r²SCAN run on Ga2Al3InN6 in P1 finished: mean interatomic distance between indium and its 4 nearest neighbouring atoms = 2.123 Å
r²SCAN run on Al6 As6 Bi1 In2 Sb1 in Cm finished: mean interatomic distance between indium and its 4 nearest neighbouring atoms = 2.615 Å
r²SCAN run on Al1 As2 Ga6 In1 Sb6 in Cm finished: mean interatomic distance between indium and its 4 nearest neighbouring atoms = 2.763 Å, mean interatomic distance between aluminum and its 4 nearest neighbouring atoms = 2.644 Å
r²SCAN run on Al2 As2 Ga1 In3 Sb4 in P1 finished: mean interatomic distance between indium and its 4 nearest neighbouring atoms = 2.755 Å
r²SCAN run on As2 In3 P1 in Pm finished: mean interatomic distance between indium and its 4 nearest neighbouring atoms = 2.615 Å
r²SCAN run on ordered Al₀.₂₅In₀.₇₅N in Amm2 finished: mean interatomic distance between indium and its 4 nearest neighbouring atoms = 2.154 Å
GGA-PBEsol run on Al1 As4 Ga10 In1 P8 in Cm finished: mean interatomic distance between indium and its 4 nearest neighbouring atoms = 2.503 Å, mean interatomic distance between aluminum and its 4 nearest neighbouring atoms = 2.364 Å
HSE run on Al1 As2 Ga2 In1 P2 in Fmm2 finished: mean interatomic distance between indium and its 4 nearest neighbouring atoms = 2.572 Å